Calculated properties

| Crystal | Space group | Theory | Result |
|---|---|---|---|
| La8MgNi2Al | Imm2, No. 44 | r²SCAN | magnetic moment 0.08 μB/atom |
| KPb2ScCl8 | P2/m, No. 10 | r2SCAN+rVV10 | theoretical band gap 3.36 eV |
| CaNi4Ga6 | P-6m2, No. 187 | r²SCAN | shear modulus 50.4 GPa; Young's modulus 132 GPa; Poisson ratio 0.31; density 7.14 g/cm³; hydrostatic bulk modulus 118 GPa; universal anisotropy index 0.04 |
| elpasolite Rb2NaYF6 | - | r2SCAN shifted to the HSE06 gap | onset of direct absorption at 10 per μm 9.89 eV; direct absorption at 589 nm 0.00 per μm; efficiency of an ideal solar cell 0.5 μm thick by direct absorption 0.0 % |